Calculations on tetragonal HfPdIn2 in P4/mmm, No. 123 with PBEsol yield a Debye temperature (elastic) of 257.6 K.
Calculations on tetragonal CsF2 in I4/mmm, No. 139 (+1.8% shear strain between [110] and [001]) with r²SCAN+SOC yield an average DOS within approximately ±0.2 eV of the Fermi level of 0.561 states/eV per atom, an average Fermi velocity of 4.152 10⁵ m/s, a strain energy Es of 0.202 meV/atom and a shear stress of 0.172 GPa.
Calculations on 9R perovskite barium metasilicate (-1.2% biaxial strain in the (11-20) plane) with r2SCAN (remark: without LO-TO splitting) yield a highest-frequency Γ mode without LO–TO splitting of 823 1/cm.
Calculations on monoclinic MoTiSe2Te2 in P2/m, No. 10 (on the lattice of HfTiSe2Te2) with rVV10+SOC yield a magnetic moment of 0.34 μB/atom.